Calculated properties

As measured, Ge (P43212) has a bulk modulus of 76 GPa (Ge-III, st12, pressure derivative fixed at 5, compression). According to GFN1-xTB (tight binding), Ge in P43212 has a bulk modulus of 59 GPa.

According to HSE06, LuGa2 in P6/mmm, no. 191 has a bulk modulus of 83 GPa.

According to PET-MAD-S 1.6 (machine-learned potential), In6P4AsSb in P3m1 has a bulk modulus of 59 GPa.

At the PBEsol level, YFeC2 in P4/nmm, no. 129 shows a bulk modulus of 196 GPa.

According to MACE-MPA-0 (machine-learned potential), Mg3HfTi2Cu6 in Cmmm, no. 65 has a bulk modulus of 83 GPa.

At the MACE-MPA-0 (machine-learned potential) level, Rb2LiCrH6 in P-3m1 shows a bulk modulus of 17 GPa.

According to MACE-MPA-0 (machine-learned potential), SrCoCuGa2 in P4/mmm, no. 123 has a bulk modulus of 64 GPa.

At the SevenNet-l3i5 (machine-learned potential) level, Ag2CuSnSe4 in I-4 shows a bulk modulus of 50 GPa.

Measurements on Ta (bcc, Im-3m) find a bulk modulus of 196 GPa (single crystal, 300 K, adiabatic). According to SevenNet-l3i5 (machine-learned potential), Ta in Fd-3m, no. 227 has a bulk modulus of 213 GPa.

At the PBEsol level, Ba4Al in I4/m, no. 87 (lattice fixed to that of Ba4Ga) shows a bulk modulus of 13 GPa.

At the PBEsol level, CuGa2PSe2 in I-4m2, no. 119 shows a bulk modulus of 75 GPa.

According to PET-OMat-S (machine-learned potential), ScGa3C3 in P6_3/mmc, no. 194 has a bulk modulus of 143 GPa.

According to GAM, A15 Ti3Ir in Pm-3n (remark: doubtful: the cell is unstable against strain in DFT) has a bulk modulus of 157 GPa.

According to HSE06, RuPd3Ni2Si3 in Amm2, no. 38 has a bulk modulus of 208 GPa.

According to MACE-MPA-0 (machine-learned potential), SrCo2NiF8 in P2/m, no. 10 (remark: not the ground state; doubtful) has a bulk modulus of 80 GPa.

At the r2SCAN level, PtPd3 in Cmmm, no. 65 shows a bulk modulus of 208 GPa.